First-principles data

Within LDA, Ru2TaNbO8 (Immm) (remark: doubtful: it includes the strain energy of another functional's geometry) is found to have an energy of mixing from RuNbO4 and RuTaO4 in the Cmmm structure of -0.346 meV/atom.